Computed values

[transition-state theory on r2SCAN+rVV10] a-HfO2 (6.7 OH/nm²), reaction O-H* + Hf(OtBu)4 → O-Hf(OtBu)3* + tBuOH (Hf(OtBu)4 = tetrakis(tert-butoxo)hafnium) at a full inhibitor layer of (dimethylamino)trimethylsilane (bound by SiMe3(NMe2) + H* → SiC3H9* + C2H7N; 2.5 per nm²), less one molecule per cell,, 1.19 nm² cell, gas at 10 Pa (remark: not checked against measurements; one patch of a glass that a learned potential made; with estimated vibrations): log10 kr (reverse reaction, kr in s⁻¹) at 250 °C = 11.7, log10 of the reactive sticking probability at 250 °C = -13.6
[ωB97X-D3(BJ)] gaseous ZrCl(NH2), name: amidochlorozirconium (remark: a ground state's spin is unsure): zero-point energy = 0.677 eV, minimum harmonic frequency ω_min = 92 cm-1, max. harmonic vib. freq. = 3635 cm-1
[LAK on r2SCAN geometries] amorphous oxide of In and Ga in the atomic ratio 1:5, Ga atom (bonded to 4 O; 3.45 Å from the defect) at interstitial H (charge -1; as a hydroxyl; nearest metals Ga at 2.5 Å, In at 2.5 Å, Ga at 2.5 Å, Ga at 2.8 Å and In at 2.9 Å) (remark: such values missed their lab check; a learned potential made the glass; metals trap two of the electrons, and in HSE06 such forms are almost never as stable as charge +1): ⁷¹Ga quadrupole coupling constant (C_Q) = 15.5 MHz
[HSE06] wurtzite GaN (P6_3mc, No. 186), substitutional molybdenum on the gallium site (Mo_Ga), charge +3 (remark: from a small supercell, whose images affect the defect strongly): on-site spring constant k_min of molybdenum in the most compliant direction = 41.3 eV/Å², on-site IFC of Mo (intermediate axis) = 44.8 eV/Å², on-site force constant of Mo along the stiffest direction = 44.8 eV/Å²
[r2SCAN+rVV10] clean molybdenum (110) surface, reaction Mo(CO)6 → Mo(CO)5* + CO*, 1.12 nm² cell (remark: this method missed its lab check on barriers; a higher saddle may lie on the way; the adsorbed molecule has a nearly broken bond): reaction barrier from the adsorbed state = 0.04 eV
[CCSD(T)//ωB97X-D3(BJ)] reaction AlH3(g) → AlH2(g) + H(g) (remark: not checked against measurements): bond strength (BDE, 0 K) = 3.60 eV
[r2SCAN+rVV10] a free-standing (101) film of 6 cation layers cut from rutile (P42/mnm) TiO2, 2×1 cell, with 5 H2O taken up on each face per 50 Å² cell (remark: not checked against measurements; some molecules are loosely bound and turn easily; sensitive to the arrangement of H): average net cation charge from Bader analysis in cation layer 1, counted from the termination with the higher vacuum level = 2.35 e, average net cation charge from Bader analysis in cation layer 2, counted from the termination with the higher vacuum level = 2.37 e, average net cation charge from Bader analysis in cation layer 3, counted from the termination with the higher vacuum level = 2.36 e, average net cation charge from Bader analysis in cation layer 4, counted from the termination with the higher vacuum level = 2.37 e, average net cation charge from Bader analysis in cation layer 5, counted from the termination with the higher vacuum level = 2.36 e, average net cation charge from Bader analysis in cation layer 6, counted from the termination with the higher vacuum level = 2.34 e
[optB88-vdW//rev-vdW-DF2] the reaction CH2C(O)CHNCH2O* + O* → CH2C(O)CHNCHO* + OH* on Cu(111) (remark: the same calculation in rev-vdW-DF2 missed its lab check): ETS − EIS, with the reactants adsorbed separately as the initial state = 0.88 eV
[CCSD(T)//ωB97X-D3(BJ)] the gas-phase protolysis NiCl2 + N2H4 → Ni(NH2NH)Cl + HCl (remark: the same calculation in ωB97M-V missed its lab check on transition metals' reaction enthalpies; a large T1 diagnostic; a ground state's spin is unsure): molar reaction enthalpy ΔrH at T = 298 K = 42.5 kJ/mol
[HSE06 on r2SCAN geometries] Al-doped InGaZnO4 (R3m, 25% of Zn sites substituted, 3.1×10²¹ cm⁻³), crystal with Ga and Zn in separate layers, periodic array of neutral dopants, at the undoped r2SCAN lattice, no spin-orbit coupling (remark: not checked against measurements): band velocity at EF normalised to the undoped value after correction for band folding by the dopant array = 1.03, spectral weight of the band crossing EF after unfolding = 97 %, Al-projected weight of the band at EF = 0.9 %, fraction of the band on the replaced host atom prior to doping, at the Fermi surface = 2.0 %
[optB88-vdW//rev-vdW-DF2] cyclo[CCHCHCHCHCH] surface species on nickel (111) (remark: the same calculation in rev-vdW-DF2 missed its lab check): formation energy referenced to gas-phase CH4 and H2 = 5.94 eV
[harmonic transition-state theory on rev-vdW-DF2] PF_ads → F_ads + P_ads on NiAl(110), Al/Ni-terminated (remark: this method missed its lab check on barriers; the saddle is mainly another motion than the bond's breaking): log10 of the forward rate constant in s⁻¹ at 200 °C = 7.3, log10 of the forward rate constant in s⁻¹ at 300 °C = 8.3, log10 of the forward rate constant in s⁻¹ at 400 °C = 9.0, log10 of the reverse rate constant in s⁻¹ at 300 °C, per site at unit coverages = 1.8
[PBE0-D3(BJ)] gaseous BiEtCl2: dipole moment = 3.93 D, E(HOMO) = -7.46 eV, theoretical HOMO-LUMO separation = 5.56 eV, E_ZPE = 175.8 kJ/mol, standard absolute molar entropy, 298 K = 388 J/(mol K), calculated harmonic wavenumber of the strongest IR absorption band = 318 cm-1
[HSE06 on r2SCAN geometries] amorphous InGaZnO4 of low density (5.53 g/cm³), Ga atom (bonded to 4 O; 3.36 Å from the defect) at interstitial H (charge -1; as H on metal; nearest metals Zn at 1.7 Å, In at 1.9 Å, Ga at 3.1 Å, Ga at 3.4 Å and Zn at 3.4 Å) (remark: such values missed their lab check; a learned potential made the glass; usually not the lowest form at this charge; the sign means little, as η is near 1): ⁷¹Ga quadrupole coupling constant (C_Q) = -18.4 MHz
[transition-state theory on ωB97M-V//r2SCAN+rVV10] amorphous SiO2 with 4.1 OH per nm², reaction O-H* + PH2(tBu) → O-PH(tBu)* + H2 (PH2(tBu) = (tert-butyl)phosphine), 1.45 nm² cell, gas at 10 Pa (remark: r2SCAN+rVV10 missed its lab check on sticking probabilities; one patch of a glass that a learned potential made; the slab has a lower form; with estimated vibrations): Arrhenius activation energy at 250 °C, relative to the adsorbed state = 2.96 eV, log10(k/s⁻¹) from the adsorbed state at 250 °C = -17.3, log10 kr (reverse reaction, kr in s⁻¹) at 250 °C = -11.6, log10 of the reactive sticking probability at 250 °C = -27.0
[PBE0-D3(BJ)/SMD//B3LYP-D4] HF + GeF3(OSiH3) → SiH3(OH) + GeF4 (in water), undissociated molecules at 1 mol/L in pure water, no explicit solvent (remark: checked against only a few measurements; the continuum hydrates HF too weakly): G(products) − G(reactants) at 25 °C = -2.0 kJ/mol
[rev-vdW-DF2] cyclo[C(CH)CCHCHCH] adsorbed on Al/Sc-terminated Al3Sc(111) (remark: this method missed its lab check): formation energy referenced to gas-phase CH4 and H2 = 6.39 eV
[transition-state theory on r2SCAN+rVV10 (no better than guessing on published processes)] bare TiN(100) substrate compared with an amorphous Si3N4 substrate exposing 4.3 NH2 and 4.3 NH sites per nm², initial uptake of (2,4-dimethylpentadienyl)(ethylcyclopentadienyl)ruthenium after the inhibitor butanal (100 Pa; a layer with a one-molecule gap in each cell wherever it stays), precursor at 10 Pa (remark: this method missed its lab check on sticking probabilities; first steps on ideal surfaces, not a film's selectivity; one patch of a glass that a learned potential made; the limits are for a further step that takes 1 s or no time; the slab has a lower form; this approach missed its lab check on selectivity; uptake on Si3N4 may be too low; uptake on TiN(100) may be too low): lower bound on log10 of the TiN(100):Si3N4 uptake-rate ratio at 150 °C = -45.3, upper bound of the log10 uptake-rate ratio of TiN(100) to Si3N4 at 150 °C = -37.6
[transition-state theory on r2SCAN+rVV10] bare Ir(111), reaction Cl* + AlMe2* → AlMe2Cl (ligand's removal by a reducing agent's fragment; following AlMe2Cl → AlMe2* + Cl*; the grafted Al is bonded to three Ir of the surface), 1.02 nm² cell (remark: not checked against measurements; the products lie above the transition state): log10[k(100 °C)/s⁻¹] = 9.9, log10[k(200 °C)/s⁻¹] = 10.5, log10[k(300 °C)/s⁻¹] = 10.9, log10[k(400 °C)/s⁻¹] = 11.2
[PBEsol (partly with r2SCAN force constants) + T-matrix and Boltzmann transport] BN (F-43m, No. 216), substitutional carbon on the boron site (C_B), neutral, 1 unpaired electron, 1e20 defects/cm³ (remark: the same calculation in r2SCAN missed its lab check; leaves out scattering by the defect's spin or reorientation): average inverse relaxation time for phonon-defect scattering at 3 THz (force-constant change ΔK only) = 0.040 ns⁻¹, average inverse relaxation time for phonon-defect scattering at 4 THz (force-constant change ΔK only) = 0.13 ns⁻¹, average inverse relaxation time for phonon-defect scattering at 6 THz (force-constant change ΔK only) = 0.74 ns⁻¹, average inverse relaxation time for phonon-defect scattering at 8 THz (force-constant change ΔK only) = 2.8 ns⁻¹, average inverse relaxation time for phonon-defect scattering at 12 THz (force-constant change ΔK only) = 25 ns⁻¹, average inverse relaxation time for phonon-defect scattering at 16 THz (force-constant change ΔK only) = 53 ns⁻¹
[HSE06 ΔSCF on r2SCAN geometries] a-InGaZnO (In:Ga:Zn = 1:3:2), Zn atom (with a share of the trapped electrons; neighbours O at 1.99, 2.08 and 2.16 Å; nearest metal Ga at 2.52 Å; 1.64 Å from the defect) at an O vacancy (charge 0; the missing O was bonded to 1 In, 1 Ga and 1 Zn; nearest metals Ga at 1.4 Å, Zn at 1.6 Å, In at 2.4 Å, Ga at 3.1 Å and In at 3.4 Å) (remark: not checked against measurements; a learned potential made the glass): core-electron binding energy shift ΔCEBE of Zn 2p from the Zn mean in the defect-free film = -0.17 eV
[r2SCAN-D4//ωB97X-D3(BJ)] Cl⁺ fragment ion production via e⁻ + InCl2(OSiH3) → InCl(OSiH3) + Cl⁺ + 2e⁻ in the gas phase (remark: not checked against measurements): thermodynamic threshold (T = 0 K) = 16.63 eV
[PBEsol] wurtzite AlN co-doped with In (4.17% of cation sites) and Y (4.17% of cation sites), stress-free, one quasi-random Al44In2Y2N48 cell, single domain (remark: the same calculation in r2SCAN+rVV10 missed its lab check): piezoelectric modulus d33 = 7.1 pm/V, piezoelectric modulus d31 = -3.0 pm/V, piezoelectric modulus d15 = -3.6 pm/V, d33,f with in-plane substrate clamping, along c = 5.05 pm/V
[B2GP-PLYP-D3(BJ)//ωB97X-D3(BJ)] gaseous MoH(CO)2, name: dicarbonylhydridomolybdenum (remark: not checked against measurements): ionisation energy (vertical) = 8.00 eV, vertical electron affinity (VEA) = 1.51 eV